Calculated properties

We ran r2SCAN+rVV10 on polar orthorhombic (Pca2_1) HfO2, W on 12.5% of cation sites, compensating cation vacancies on 6.25% of cation sites (stress-free, one quasi-random Hf26W4O64 cell) (remark: not checked against measurements) and found that its cell parameter a is 5.258 Å, its cell parameter b is 4.996 Å and its c lattice parameter is 5.051 Å.
We ran rev-vdW-DF2 on a 5-layer stack of WSe2 in AbA CaC AbA CaC AcA stacking (sites lettered from the bottom, anions in capitals) (remark: not checked against measurements) and found that its cell parameter a (kept at the isolated-layer value) is 3.299 Å, its interlayer adhesion energy per interface is 22.63 meV/Å^2, its electrostatic potential offset between vacuum plateaus (top minus bottom) is 53.2 mV and its out-of-plane 2D polarisation (positive upwards) is 0.471 pC/m.
We ran LAK + defect scattering theory on a Mg-for-Mo substitution (Mg_Mo) in MoSi2 (I4/mmm, No. 139) (remark: not checked against measurements; only the initial slope, as a whole at.% may add far less; may not be converged with the cell's size) and found that its Tr(Δρ_0)/(3c) (c → 0) is 143 μΩ cm per at.%.
We ran r2SCAN + a Boltzmann size-effect model on Ni2Si (Pnma) ((101) top surface, current in that plane and perpendicular to [010], single crystal with fully diffuse surfaces) (remark: not checked against measurements; its bulk resistivity comes from a calculation that missed its lab check) and found that its ρ_film (5 nm, 295 K) is 32.8 μΩ·cm, its ρ_film (10 nm, 295 K) is 25.9 μΩ·cm and its ρ_film (20 nm, 295 K) is 22.4 μΩ·cm.
We ran LAK + Boltzmann transport with a constant relaxation time on AlNb4C3 (P6_3/mmc, No. 194) (r2SCAN structure) (remark: the same calculation in r2SCAN missed its lab check on Hall coefficients for a constant mean free path; so anisotropic that a polycrystal's value can lie far from the mean) and found that its weak-field ordinary Hall coefficient at 295 K with the magnetic field along the a axis is -8.06 ×10⁻¹⁰ m³/C, its low-field ordinary R_H (295 K, H ∥ c) is -3.50 ×10⁻¹⁰ m³/C and its directional mean of the ordinary Hall coefficient for ω_cτ ≪ 1 at 295 K (R_H < 0 for electrons) is -6.54 ×10⁻¹⁰ m³/C.
When an interstitial Ru solute atom in amorphous Si:H with c_H = 10 at.% (Fermi level at mid-gap) is calculated with r2SCAN+rVV10 on r2SCAN geometries (remark: not checked against measurements; a learned potential made the glass), the energetically favoured charge state is 0.00 e.
When the reaction Ru(chd)(CO)3 → Ru(chd)(CO)2* + CO (Ru(chd)(CO)3 = tricarbonyl(1,3-cyclohexadiene)ruthenium) on amorphous SiO2 with 4.1 OH per nm² (1.45 nm² cell) is calculated with optB88-vdW//r2SCAN+rVV10 (remark: not checked against measurements; one patch of a glass that a learned potential made; the slab has a lower form), the ΔE_r for forming the adsorbed products from the non-interacting reactants is 0.49 eV, the energy of the separated products relative to the separated reactants is 0.65 eV and the reaction energy for desorption of the gaseous product is 0.16 eV.
We ran HSE06 ΔSCF on HSE06+D3(BJ) geometries on an O atom (bonded to 3 Hf at 2.15 to 2.31 Å; 0.0 Å from the defect's centre; 2.0 Å into the amorphous HfO2 from the interface) at an O dangling bond (backed by three Hf) (charge -1; 2.0 Å into the amorphous HfO2 from the interface) in a stack of amorphous HfO2/monolayer WS2 stack (remark: atoms' shifts narrowly missed their lab check; one small model of the interface) and found that its O 1s BE shift (reference: mean peak position inside the amorphous HfO2, defect absent) is -0.70 eV.